When a Ga_Ge center (6-fold site) in titanite-type CaGe₂O₅ [C2/c] (substitution level 1/8) is calculated with MS-PBEl (remark: doubtful: it includes the strain energy of another functional's geometry), the substitution energy is 1.38 eV.
When an Au_Ni center (11-fold site) in VNi [Pnma] (substitution level 1/16) is calculated with PBEsol, the substitution energy is 0.86 eV.
When B substituting for C (next to 3 Ta and 3 W) in TaWMo2C4 [P3m1] (1 in 16) is calculated with r²SCAN+rVV10, the substitution energy is 1.25 eV.
We ran r2SCAN on a Pb_Si center (next to 4 Ge) in Sn₃Ge₈Si₃ [P1] (substitution level 1/6) and found that its substitution energy is 0.47 eV.
We ran HSE06 on a Ta_Hf center (9-fold site) in Hf₃CuGa₃ [C2/m] (substitution level 1/18) and found that its substitution energy is 0.84 eV.
We ran MACE-MPA-0 (machine-learned potential) on Pb substituting for Ti in L12 TiPt3 [Pm-3m] (1 in 8) and found that its substitution energy is 3.10 eV.
When a P_O center in SrZnO₂ [R3̄m] (substitution level 1/14) is calculated with SevenNet-l3i5 (machine-learned potential), the substitution energy is 4.54 eV.
We ran HSE06 on a C_P center in Ni₂PO₅ [Fddd] (substitution level 1/4) (remark: doubtful: the cells may be in different spin or electronic states, so their differences needn't come from the stated change) and found that its substitution energy is 6.73 eV.
We ran PET-OMAD-S (machine-learned potential) on Li substituting for Nb in NbRu2Al [Fm-3m] (1 in 8) and found that its substitution energy is 1.66 eV.
When an Ag_Bi center in Bi₂O₂Se [I4/mmm] (substitution level 1/10) is calculated with MACE-MPA-0+D3(BJ) (machine-learned potential), the substitution energy is 3.05 eV.
We ran HSE06 on a La_Ca center in Ca₂Rh₄InGa₃ [C222] (substitution level 1/6) and found that its substitution energy is -0.82 eV.
We ran PBEsol on a Si_Ga center in LaRhPdGa₂ [I4̄m2] (substitution level 1/10) and found that its substitution energy is -0.57 eV.